First-principles data

DFT-PBEsol predicts that ordered Sn0.5Si0.5O2 (C2, #5) has a direction-averaged hole mass mh (harmonic mean) of 2.065 m₀.

r2SCAN+D3(BJ) predicts that a 2D slab of zirconium tin platinum sulfide Zr2SnPtS8 (C2/m, #12) (1-layer) (remark: doubtful) has a direction-averaged hole mass mh (harmonic mean) of 0.420 m₀.

DFT (LDA) predicts that Ta2MoWO11 (R3m) (remark: doubtful) has a direction-averaged hole mass mh (harmonic mean) of 2.263 m₀.

DFT-PBE gives TiSiO4 (Cmmm, #65) a direction-averaged hole mass mh (harmonic mean) of 1.911 m₀, a G_VRH of 144.0 GPa and an isotropic Young's modulus in the Voigt–Reuss–Hill (VRH) scheme of 358.7 GPa.

PBE+D3(BJ) predicts that Hf3S4Se2 (C2/m) has a direction-averaged hole mass mh (harmonic mean) of 0.293 m₀.

MS2 gives Pb4GeSeTe4 (R3m, #160) a direction-averaged hole mass mh (harmonic mean) of 0.171 m₀.

DFT-PBE gives Ag4SO (P-43m, #215) a direction-averaged hole mass mh (harmonic mean) of 0.534 m₀, a G_VRH of 1.36 GPa, an isotropic Young's modulus in the Voigt–Reuss–Hill (VRH) scheme of 4.05 GPa, an elastic stiffness c11 of 58.58 GPa, an elastic stiffness c12 of 54.37 GPa and an elastic stiffness c44 of 1.01 GPa.

DFT-PBEsol gives ordered AgCl0.6I0.2Br0.2 (Imm2, #44) (remark: doubtful) a direction-averaged hole mass mh (harmonic mean) of 0.631 m₀.

DFT-r2SCAN gives ordered Cs0.5Rb0.5Cl (P4/mmm, #123) (remark: doubtful) a direction-averaged hole mass mh (harmonic mean) of 1.561 m₀.

DFT-r2SCAN predicts that ordered Ba0.5Sr1.5AlNbO6 (I4mm, #107) (remark: doubtful) has a direction-averaged hole mass mh (harmonic mean) of 1.420 m₀.

PBEsol+D3(BJ) predicts that ordered In0.5Ga0.5Se0.75Te0.25 (Pm, #6) (remark: doubtful: the gap is so narrow that the bands may be inverted) has a direction-averaged hole mass mh (harmonic mean) of 0.090 m₀.

DFT-PBE predicts that the magnesium cadmium zinc oxide MgCdZn4O6 (P3, #143) has a direction-averaged hole mass mh (harmonic mean) of 0.518 m₀.